{"compound": "VCr", "space_group": "Pm3̄m", "system": "(100) face", "method": "r2SCAN meta-GGA", "γ_surf [J/m2]": 2.5}
{"compound": "WC-type molybdenum monocarbide", "system": "(303̄1) face", "method": "r2SCAN meta-GGA", "γ_surf [J/m2]": 3.5}
{"compound": "Sr₃Ga₂O₆", "space_group": "I4/mmm", "system": "(110) face", "method": "r2SCAN+rVV10", "γ_surf [J/m2]": 1.2}
{"compound": "Hf6ZrTi", "space_group": "P-6m2", "system": "(10-11) surface", "method": "r2SCAN meta-GGA", "γ_surf [J/m2]": 2.0}
{"compound": "ZnSiAsP", "space_group": "I2₁2₁2₁", "system": "(102) face", "method": "r2SCAN meta-GGA", "γ_surf [J/m2]": 0.9}
{"compound": "Cr₂Rh₄C", "space_group": "P3̄m1", "system": "(0001) face", "method": "r2SCAN meta-GGA", "γ_surf [J/m2]": 2.0}
{"compound": "SrMg₈Zn₄", "space_group": "I4/mmm", "system": "(001) face", "method": "r2SCAN meta-GGA", "γ_surf [J/m2]": 0.8}
{"compound": "PdSnSe₂", "space_group": "Pmn2₁", "system": "(101) face", "method": "r2SCAN+rVV10", "γ_surf [J/m2]": 0.6}
{"compound": "Bi₈NiAl₇(BO₃)₁₆", "space_group": "C2", "system": "(001) face", "method": "r2SCAN meta-GGA", "γ_surf [J/m2]": 0.9}
{"compound": "PbSi4Te4Se", "space_group": "R3m", "system": "(10-17) surface", "method": "r2SCAN+rVV10", "γ_surf [J/m2]": 0.4}
{"compound": "La5Sb3", "space_group": "P63/mcm", "system": "(10-12) surface", "method": "r2SCAN meta-GGA", "γ_surf [J/m2]": 0.8}
{"compound": "CaCd2Te3", "space_group": "Cc", "system": "(101) surface", "method": "r2SCAN+rVV10", "γ_surf [J/m2]": 0.4}